DFT results

Compound & Symmetry & Case & Theory & Remark & Result \\
\hline
bare Mo(110) versus amorphous Si3N4 with 4.3 NH2 and 4.3 NH per nm² & - & initial uptake of MoO2Cl2 after the inhibitor butanoic acid (100 Pa; a full layer wherever it stays), precursor at 10 Pa & transition-state theory on rev-vdW-DF2//r²SCAN+rVV10 (no better than guessing on published processes) & this method missed its lab check on sticking probabilities; first steps on ideal surfaces, not a film's selectivity; one patch of a glass that a learned potential made; the slab has a lower form; this approach missed its lab check on selectivity & log10 of the uptake rate ratio of Mo(110) to Si$_3$N$_4$ at 250 °C 6.6 \\
formation of the ZrCl$_2$Br⁺/Br⁻ ion pair in electron collisions with free ZrCl$_2$Br$_2$ molecules & - & - & ωB97M-V//ωB97X-D3(BJ) & not checked against measurements & thermodynamic threshold energy at 0 K 8.69 eV \\
Pb$_3$Y & Pm-3m, No. 221 & cell and coordinates from the r²SCAN meta-GGA & HSE06 & - & ρ₀λ figure of merit in the constant-mean-free-path approximation 10.0 ×10⁻¹⁶ Ω m² \\
the reaction BH2* → BH* + H* on Mo(110) & - & - & harmonic transition-state theory on RPBE//rev-vdW-DF2 & - & log10(k$_f$/s⁻¹) at 200 °C 9.6; log10(k$_f$/s⁻¹) at 300 °C 10.3; log10(k$_f$/s⁻¹) at 400 °C 10.7; common logarithm of the rate constant of the back reaction in s⁻¹ per site, at 300 °C and unit coverages 11.0 \\
O at an interstitial site in amorphous In-Ga-Zn oxide (In:Ga:Zn = 1:2:1 at. ratio) & - & at a site where it rests at charge 0 as a peroxide ion, with O bonded to Zn at 2.08 Å, Ga at 2.17 Å, In at 2.22 Å, and O bonded to Ga at 2.12 Å, In at 2.18 Å, Fermi level at the conduction band minimum, against ½O2 & HSE06 & a learned potential made the glass; not checked against measurements, and a related check on crystals missed; one site in one model & charged-state formation energy (q = 0) 1.17 eV; charged-state formation energy (q = -2) -1.37 eV \\
(0001) surface of β-Si$_3$N$_4$ terminated by NH$_2$ (6.0 nm⁻²) and NH (6.0 nm⁻²) & - & etch step (*N)2SnF2 + H2O(g) → (*N)SnF2(OH) + *NH (H2O breaking the Sn-N back bond; once the site has reacted with 1 HF; Sn in place of the reacting Si atom; the site also has a dative bond to *NH2), simulation box with 1.50 nm² in-plane area & rev-vdW-DF2//r²SCAN+rVV10 & r2SCAN+rVV10 missed its lab check on barriers; a higher saddle may lie on the way & activation energy from the adsorbed state 1.20 eV; ΔE$_{TS}$ vs. isolated reactants 0.62 eV; energy barrier for the reverse reaction 0.98 eV \\
Ir$_5$Sc$_2$SiB$_2$ & P4/mbm, No. 127 & cell and coordinates from the r²SCAN meta-GGA & PBEsol & - & v$_F$ (Fermi-surface average) 4.99 ×10⁵ m/s \\
H-passivated 4H-SiC(0001) surface with bilayer steps & - & reaction SiCl2(g) + H* → SiHCl2* (insertion in a surface bond) at a surface C atom at a step's edge, slab model with a 2.62 nm² lateral cell & transition-state theory on HSE06-D3(BJ)//r²SCAN+rVV10 & not checked against measurements & log10(rate/s⁻¹) per free site from the gas at 1 Torr, 1100 °C -3.7; log10(rate/s⁻¹) per free site from the gas at 1 Torr, 1350 °C -2.7; log10(rate/s⁻¹) per free site from the gas at 1 Torr, 1600 °C -1.9; common logarithm of the rate constant in s⁻¹ for the adsorbed reactant to cross the barrier at 1100 °C 4.5; common logarithm of the rate constant in s⁻¹ for the adsorbed reactant to cross the barrier at 1350 °C 5.7; common logarithm of the rate constant in s⁻¹ for the adsorbed reactant to cross the barrier at 1600 °C 6.6 \\
the gas-phase dissociative electron attachment e⁻ + AlH2(NHtBu) → AlH2 + NHtBu⁻ & - & - & CCSD(T)//ωB97X-D3(BJ) & not checked against measurements & thermodynamic threshold energy at 0 K 3.60 eV \\
dissociation of MoO$_2$Cl$_2$* into MoOCl$_2$* and O* on Si-terminated hexagonal MoSi$_2$(10-11) & - & - & optB88-vdW//rev-vdW-DF2 & this method puts whole depositions too far uphill & reaction energy relative to isolated adsorbed species, without coadsorbate interactions -0.51 eV \\
C & Fd-3m, No. 227 & [221] tensile deformation with full transverse and shear relaxation & PBEsol & - & true tensile stress at 1% strain 11.5 GPa; true tensile stress at 2.5% strain 27.5 GPa; true tensile stress at 5% strain 50.5 GPa; true tensile stress at 7.5% strain 69.1 GPa; true tensile stress at 10% strain 83.0 GPa; true tensile stress at 12.5% strain 91.9 GPa \\
amorphous-phase In$_2$O$_3$ & - & O atom (neighbours In at 2.16 Å (which has 5 O), In at 2.16 Å (5 O), In at 2.23 Å (5 O), In at 2.28 Å (5 O); 2.29 Å from the defect) at an O vacancy (charge +2; the missing O was bonded to 4 In; nearest metals In at 2.2 Å, In at 2.4 Å, In at 2.4 Å, In at 2.7 Å and In at 4.0 Å), spectrum broadened by 1 eV, photon energies calibrated using the experimental ZnO peak & LAK with a full core hole on r²SCAN geometries & such values missed their lab check; a learned potential made the glass & onset energy of the oxygen K-edge NEXAFS spectrum at the 0.25 Mb level 531.58 eV; centroid energy of the O K-edge absorption spectrum between 528 and 548 eV 538.26 eV; photon energy of the 1st of 2 absorption maxima at the oxygen K edge 533.6 eV; energy position of oxygen K-edge XANES peak 2 of 2 539.3 eV \\
the aqueous cleavage of the Ge-O bond of Ge(OH)3-OSi(OH)3 (a cluster model of SiGe's oxide) by H2O2 (keeping its O-O bond) & - & 3 further explicit waters, etchant at 1 mol/L, associative path & LC-ωPBE-D3(BJ)/SMD//B3LYP-D4 & this method missed its lab check; the change with temperature is unreliable & log10 of the Eyring rate constant per bond (s⁻¹) at 80 °C and 1 M etchant 2.3 \\
a-Si:H with C_H = 10 at.% (simulation cell: H$_{12}$Si$_{108}$) & - & one Ne atom, bottleneck site of one cell, centred 1.15 Å from the nearest atom of the original gas-free glass, encircled by 8 Si ring atoms, nearest contact neon to hydrogen at 2.02 Å & r²SCAN+rVV10 & a learned potential made the glass; the top is approximate, as no saddle converged & length of the jump through the saddle point 6.7 Å; maximum net displacement of a glass atom in the jump over the barrier 0.8 Å; hopping barrier for that one jump from its shallower minimum, using coarser settings 0.10 eV; single-hop migration barrier from the deeper site (coarser settings) 2.30 eV \\
hydroxylated α-Al2O3(0001), with 15.3 bridging OH per nm² & - & reaction O-AlMe2* + H2O2 → O-AlMe(OMe)* + H2O (oxidant's insertion; following O-H* + AlMe3 → O-AlMe2* + CH4; the grafted Al is bonded to one O and one OH of the surface), 1.37 nm² cell & transition-state theory on RPBE//r²SCAN+rVV10 & not checked against measurements & log10(rate/s⁻¹) per free site from the gas at 1 Torr, 100 °C -2.4; log10(rate/s⁻¹) per free site from the gas at 1 Torr, 200 °C -1.6; log10(rate/s⁻¹) per free site from the gas at 1 Torr, 300 °C -1.1; log10(rate/s⁻¹) per free site from the gas at 1 Torr, 400 °C -0.7 \\
Al & Fm-3m & under a constant hydrostatic tension of 2 GPa, in tension along [111], other stresses relaxed, stress and strain counted from the hydrostatic state & r²SCAN & - & true tensile stress at 15% strain 9.65 GPa \\
adsorbate-free AlAs(110) & - & reaction InCl(g) → InCl* (adsorption of a growth species), simulation box cross-sectional area: 1.36 nm2 & r²SCAN+rVV10 & - & change in the cell's outward dipole (with the molecule adsorbed, from the slab before adsorption) 0.12 e Å \\
gas-phase dissociative ionization e⁻ + CH2=C=O → CO + CH2⁺ + 2 e⁻ & - & parent molecule: ketene & r²SCAN-D4//ωB97X-D3(BJ) & - & thermodynamic threshold energy at 0 K 14.10 eV \\
an isolated pair of neutral Cl atoms & - & lowest electronic state found, relative to the separate atoms & scalar-relativistic r²SCAN & not checked against measurements & energy relative to the separated atoms at R = 1.6 Å 0.477 eV; energy relative to the separated atoms at R = 1.8 Å -2.069 eV; energy relative to the separated atoms at R = 2 Å -2.580 eV \\
gas-phase reaction AlH2(OH) → AlH + H2O & - & - & ωB97M-V//PBE0-D3(BJ) & not checked against measurements & one-step enthalpic barrier at 298 K 307.0 kJ/mol; G$_{TS}$ − G$_{reactants}$ at 298 K and 1 bar, single step 304 kJ/mol; G$_{TS}$ − G$_{reactants}$ at 500 K and 1 bar, single step 303 kJ/mol; G$_{TS}$ − G$_{reactants}$ at 700 K and 1 bar, single step 301 kJ/mol \\
dissociation of adsorbed RuO(OH) into RuO$_2$* and H* on Al-terminated RuAl(100) & - & - & harmonic transition-state theory on r²SCAN+rVV10//rev-vdW-DF2 & the same calculation in rev-vdW-DF2 missed its lab check on barriers & log10(k$_f$/s⁻¹) at 200 °C 3.5; log10(k$_f$/s⁻¹) at 300 °C 5.1; log10(k$_f$/s⁻¹) at 400 °C 6.3; common logarithm of the rate constant of the back reaction in s⁻¹ per site, at 300 °C and unit coverages 5.9 \\
fcc Ir(111) / 4 atomic planes of W2N (fcc metal with ordered N in half of its octahedral holes)(001) / fcc Ir(111) junction & - & bottom/middle/top, surface cell ratio 15:5:15, ε$_{max}$ = 2.8%, in-plane rotation of close-packed rows between adjacent crystals 4° (lower interface), 4° (upper interface), leads co-oriented & r²SCAN & an idealized interface; a layer is distorted or partly rebuilt & electrons lost per unit area by the lower Ir (Bader analysis, negative if gained) -4.6 e/nm²; areal Bader charge density of the W$_2$N 9.1 e/nm²; upper iridium net Bader charge per unit area -4.4 e/nm² \\
the gas-phase dissociation Ru(CO)3(NH3) → Ru(CO)3 + NH3 & - & - & r²SCAN-D4//ωB97X-D3(BJ) & not checked against measurements & BDE at 0 K 1.49 eV \\
unsupported 6-cation-layer HfO$_2$ (001) slab cleaved from the monoclinic P21/c phase & - & HCl adsorbed on both faces, 1 per 26 Å² on each & HSE06 on r²SCAN+rVV10 geometries & not checked against measurements; sensitive to the arrangement of H & vacuum-level difference ΔE$_{vac}$ between the two sides (absolute value) 0.00 eV; change in ionization potential relative to the bare film (from the bulk VBM, averaged over both surfaces) 0.15 eV \\
bare (100) face of TiN & - & reaction Mo(PhEt)2 → Mo(PhEt)* + PhEt* (Mo(PhEt)2 = bis(ethylbenzene)molybdenum) at a full inhibitor layer of acetylacetone (enol) (bound by Hacac → C5H7O2* + ½ H2; 3.4 per nm²), less one molecule per cell,, 1.78 nm² slab cell, gas phase at 10 Pa & transition-state theory on optB88-vdW//r²SCAN+rVV10 & not checked against measurements; from a constrained structure, not a true saddle; its electronic state is in doubt; with estimated vibrations & log10 of the first-order rate constant for reaction of the adsorbed species, in s⁻¹, at 250 °C -38.9 \\
interstitial O near the interface of amorphous HfO2 on amorphous In3GaZn2O8 & - & 1.8 Å into the amorphous In3GaZn2O8 from interface 1, bonded to 1 Hf + 1 O at charge +2, bonded to 1 Hf + 2 Zn at charge -2 & HSE06 & one site in one model; the glass itself may hold the carrier; its depth differs with its charge; this method missed its lab check & defect level (+2/0) above E$_V$ of a-In$_3$GaZn$_2$O$_8$ 0.52 eV; (+2/0) charge transition level below the CBM of amorphous In$_3$GaZn$_2$O$_8$ 1.74 eV; defect level (+2/0) above E$_V$ of a-HfO$_2$ 0.86 eV; (+2/0) charge transition level below the CBM of amorphous HfO$_2$ 4.69 eV; defect level (0/-2) above E$_V$ of a-In$_3$GaZn$_2$O$_8$ 1.63 eV; (0/-2) charge transition level below the CBM of amorphous In$_3$GaZn$_2$O$_8$ 0.63 eV \\
gas-phase ion-pair formation e⁻ + AlMe(OSiH3) → AlMe⁺ + SiH3O⁻ + e⁻ & - & - & ωB97M-V//ωB97X-D3(BJ) & not checked against measurements & thermodynamic threshold energy at 0 K 8.66 eV \\
OH-terminated α-cristobalite SiO$_2$(101) with 4.9 single Si-OH groups per nm² & - & band of the O-H stretch of OH bonded to Si (2 modes per cell) at the reacting site before the step O-H* + RuCp2 → O-Ru(C5H5)* + CpH, computational cell 1.6 nm² in area & rev-vdW-DF2 & not checked against measurements & IR intensity per cell with the field normal to the surface 6.0 km/mol \\
reaction C2* → 2 C* on Si-terminated ZrSi2(021) (axes c < a < b) & - & - & harmonic transition-state theory on r²SCAN+rVV10//rev-vdW-DF2 & the same calculation in rev-vdW-DF2 missed its lab check on barriers; a much lower path may exist & log10(k$_f$/s⁻¹) at 200 °C -11.6; log10(k$_f$/s⁻¹) at 300 °C -7.3; log10(k$_f$/s⁻¹) at 400 °C -4.3; common logarithm of the rate constant of the back reaction in s⁻¹ per site, at 300 °C and unit coverages -12.6 \\
Zr$_2$Si & I4/mcm, No. 140 & hop of a host Zr atom into an adjacent Zr vacancy, d = 3.38 Å, Δ(x, y, z) = (-0.32, 0, -0.5) in fractional coordinates & RPBE + a wind-force scattering model & the same calculation in r2SCAN missed its lab check; not relaxed in its magnetic state; the calculated sign isn't robust; its sign is often wrong in transition metals & K (= Z*$_w$·ρ, j ∥ jump direction, negative along the electron flow) 105 uOhm cm \\
amorphous InGaZnO4 of low density (5.53 g/cm³) & - & Zn atom (bonded to 4 O; 3.34 Å from the defect) at an O vacancy holding one H (charge +1; as H on metal; the missing O was bonded to 1 Ga and 2 Zn; nearest metals Ga at 1.7 Å, Zn at 1.8 Å, Zn at 2.4 Å, Zn at 3.3 Å and Zn at 3.4 Å) & LAK on r²SCAN geometries & such values missed their lab check; a learned potential made the glass & ⁶⁷Zn NQCC (C_Q) -29.4 MHz \\
mono-H-terminated Si(111), one H per top-layer Si & - & etch step (*Si)3SiF + F(g) → (*Si)2SiF2 + *Si• (F• breaking the Si-Si back bond), periodic surface cell, 1.15 nm² in area & RPBE//r²SCAN+rVV10 & r2SCAN+rVV10 missed its lab check on barriers; a barrierless path may exist; its electronic state is in doubt; semilocal DFT tends to lower or remove radicals' barriers; the etchant has already bound at the start; the saddle covers only part of the step; the saddle may be that of another motion & reverse barrier height referenced to an intermediate 0.72 eV \\